Calculated properties

When the reaction MoOCl4 → MoOCl4(Cl)* (in which the surface's Si-Cl bond parts, with what it took from the surface in brackets) on SiO$_{2}$(101) (α-cristobalite, 4.9 surface Cl/nm²) (1.63 nm² surface unit cell, gas-phase pressure of 10 Pa) is calculated with transition-state theory on HSE06-D3(BJ)//r2SCAN+rVV10 (remark: r2SCAN+rVV10 missed its lab check on sticking probabilities), the Arrhenius activation energy for reaction from the adsorbed state (250 °C) is 1.50 eV, the log10 of the first-order rate constant for reaction of the adsorbed species, in s⁻¹, at 250 °C is -3.0, the log k$_{b}$ (base 10, backward reaction, s⁻¹) at 250 °C is 2.5 and the log10 of the forward turnover frequency in s⁻¹ at 250 °C, neglecting the reverse reaction is -11.0.
We ran transition-state theory on rev-vdW-DF2//r2SCAN+rVV10 on the reaction Hf(OtBu)4 → Hf(OtBu)3* + OtBu* (Hf(OtBu)4 = tetrakis(tert-butoxo)hafnium) on unpassivated a-HfO$_{2}$ slab without adsorbates (1.19 nm² surface unit cell, gas-phase pressure of 10 Pa) (remark: this method missed its lab check on sticking probabilities; crowded by its periodic images; one patch of a glass that a learned potential made) and found that its Arrhenius activation energy for reaction from the adsorbed state (250 °C) is 0.45 eV, its log10 of the first-order rate constant for reaction of the adsorbed species, in s⁻¹, at 250 °C is 8.2, its log k$_{b}$ (base 10, backward reaction, s⁻¹) at 250 °C is 6.8 and its log10 of the forward turnover frequency in s⁻¹ at 250 °C, neglecting the reverse reaction is 4.0.
When the reaction HfCp(NMe2)3 → C11H22HfN3* + H* (by C-H scission; HfCp(NMe2)3 = (cyclopentadienyl)tris(dimethylamido)hafnium) at a full inhibitor layer of butanoic acid (bound by nPrCOOH → C4H7O2* + ½ H2; 6.1 per nm²) on clean Cu(111) (1.48 nm² surface unit cell, gas-phase pressure of 10 Pa) is calculated with transition-state theory on optB88-vdW//r2SCAN+rVV10 (remark: not checked against measurements; a surface atom is drawn up, over an unknown barrier; from a constrained structure, not a true saddle; the inhibitors move aside, over an unknown barrier; with estimated vibrations), the Arrhenius activation energy for reaction from the adsorbed state (250 °C) is 3.27 eV, the log10 of the first-order rate constant for reaction of the adsorbed species, in s⁻¹, at 250 °C is -18.7 and the base-10 logarithm of the reactive sticking coefficient, 250 °C is -31.7.
When the reaction Ir(acac)3 → IrC5H7O2* + C5H7O2* + C5H7O2* (in which further bonds part too; Ir(acac)3 = tris(acetylacetonato)iridium) on bare TiN(100) (1.78 nm² cell, gas at 10 Pa) is calculated with transition-state theory on optB88-vdW//r2SCAN+rVV10 (remark: r2SCAN+rVV10 missed its lab check on sticking probabilities; a structure isn't fully relaxed; the adsorbed molecule has a nearly broken bond), the Arrhenius activation energy for reaction from the adsorbed state (250 °C) is 0.16 eV and the log10 of the first-order rate constant for reaction of the adsorbed species, in s⁻¹, at 250 °C is 12.5.
We ran transition-state theory on optB88-vdW//r2SCAN+rVV10 on the reaction CoCp2 → C10H9Co* + H* (by C-H scission; CoCp2 = bis(cyclopentadienyl)cobalt) at a full inhibitor layer of bis(dimethylamino)dimethylsilane (bound by SiMe2(NMe2)2 → SiC6H17N2* + ½ H2; 1.9 per nm²), less one molecule per cell, on clean Ru(0001) (1.57 nm² surface unit cell, gas-phase pressure of 10 Pa) (remark: not checked against measurements; with estimated vibrations) and found that its Arrhenius activation energy for reaction from the adsorbed state (250 °C) is 0.13 eV, its log10 of the first-order rate constant for reaction of the adsorbed species, in s⁻¹, at 250 °C is 11.9, its log k$_{b}$ (base 10, backward reaction, s⁻¹) at 250 °C is 6.0 and its base-10 logarithm of the reactive sticking coefficient, 250 °C is 0.0.
We ran transition-state theory on r2SCAN+rVV10 on the reaction C6H5S* + H2 → PhSH + H* at a full inhibitor layer of benzenethiol (bound by PhSH → C6H5S* + ½ H2; 2.0 per nm²) on clean W(110) (1.48 nm² surface unit cell, gas-phase pressure of 10 Pa) (remark: this method missed its lab check on layers' densities and losses; a lower path may exist; the products lie above the transition state) and found that its Arrhenius activation energy for reaction from the adsorbed state (250 °C) is 0.95 eV, its log10 of the prefactor of the reaction from the adsorbed state in s⁻¹ at 250 °C is 10.0, its log10 of the first-order rate constant for reaction of the adsorbed species, in s⁻¹, at 250 °C is 0.9 and its base-10 logarithm of the reactive sticking coefficient, 250 °C is -34.5.